DFT results

YAgOS [R3m]; PBEsol; heat of formation -1.77 eV atom⁻¹
hafnium diselenide [Pa-3]; PET-MAD-S 1.6+D3(BJ) (machine-learned potential); heat of formation -1.28 eV atom⁻¹
Zn3S2Te [P3m1]; PBE; heat of formation -0.63 eV atom⁻¹
BaSrZr2O6 [Amm2]; r2SCAN (remark: doubtful: it includes the strain energy of another functional's geometry); heat of formation -3.61 eV atom⁻¹
Ba5Fe2Cr3O14 [Cm]; PBE+U; heat of formation -2.49 eV atom⁻¹
WC-type niobium mononitride; PBE; heat of formation -1.17 eV atom⁻¹; vs experiment: NbN (phase not stated): formation enthalpy = -235.1 kJ/mol (298 K)
sodium disulfide [F-43m]; PBE+D3(BJ); heat of formation -0.13 eV atom⁻¹; vs experiment: Na2S2 (P-62m): formation enthalpy = -94.9 kcal/mol, or -1.03 eV/atom (298 K)
Ba2LiGaO4 [P4/mmm]; SevenNet-0 (machine-learned potential); heat of formation -2.14 eV atom⁻¹
SrBaTi2O6 [P4/mmm]; SCAN (remark: doubtful: it includes the strain energy of another functional's geometry); heat of formation -3.50 eV atom⁻¹
Ga3AlP3Sb [Amm2]; PET-MAD-S 1.6 (machine-learned potential); heat of formation -0.40 eV atom⁻¹
AgInClBr [Amm2]; LAK (remark: doubtful: it includes the strain energy of another functional's geometry); heat of formation -0.89 eV atom⁻¹
TiSe2O6 [P2_1/c]; r2SCAN (remark: doubtful: it includes the strain energy of another functional's geometry); heat of formation -1.62 eV atom⁻¹
Ba2TiTaO6 [P4/mmm]; LAK (remark: doubtful: it includes the strain energy of another functional's geometry); heat of formation -3.37 eV atom⁻¹
WMo3Se4Te4 [Imm2]; PBE (remark: doubtful: it includes the strain energy of another functional's geometry); heat of formation -0.42 eV atom⁻¹
NbW3Se4Te4 [Pm]; PBE+D3(BJ); heat of formation -0.36 eV atom⁻¹
Al2GaAs3 [I-4m2]; PBE; heat of formation -0.43 eV atom⁻¹
AlGaB2P4 [P-42m]; MACE-MPA-0 (machine-learned potential); heat of formation -0.21 eV atom⁻¹
SnPb2Sb2Te6 [R3m]; rev-vdW-DF2; heat of formation -0.21 eV atom⁻¹
HfGeSi2O8 [I-4m2]; PBE (remark: doubtful: it includes the strain energy of another functional's geometry); heat of formation -2.47 eV atom⁻¹
Fe2CoPd2Ni [Amm2]; PET-OMat-S (machine-learned potential); heat of formation -0.03 eV atom⁻¹
lithium arsenide [P6_3/mmc]; PET-OMAD-S (machine-learned potential); heat of formation -0.71 eV atom⁻¹; vs experiment: formation enthalpy = -340 kJ/mol
InSb3Te6, sheet; PBEsol (remark: doubtful: it includes the strain energy of another functional's geometry); heat of formation -0.10 eV atom⁻¹
GeTi2O6 [C222]; r2SCAN (remark: doubtful: it includes the strain energy of another functional's geometry); heat of formation -2.70 eV atom⁻¹
KNiVO4 [R-3]; PBE+U; heat of formation -2.10 eV atom⁻¹
Sc2CaSnO6 [R3]; PBEsol (remark: doubtful: it includes the strain energy of another functional's geometry); heat of formation -2.95 eV atom⁻¹
Sn7Ge3Si6 [Pm]; PET-MAD-S 1.6 (machine-learned potential); heat of formation 0.17 eV atom⁻¹
CoCrS2Br2, two-dimensional (2D) nanosheet; optB88-vdW; heat of formation -0.75 eV atom⁻¹
Cr3CoAs4 [P2/m]; PBEsol; heat of formation -0.16 eV atom⁻¹
SnGeSeTe [R3m]; SCAN (remark: doubtful: it includes the strain energy of another functional's geometry); heat of formation -0.19 eV atom⁻¹
Cd2SeTe [Pmc2_1]; SevenNet-0 (machine-learned potential); heat of formation -0.55 eV atom⁻¹
CoTiNi2Ge4 [Pm]; PBE (remark: doubtful: it includes the strain energy of another functional's geometry); heat of formation -0.23 eV atom⁻¹
KSnAs [P6_3mc]; TPSS (remark: doubtful: it includes the strain energy of another functional's geometry); heat of formation -0.42 eV atom⁻¹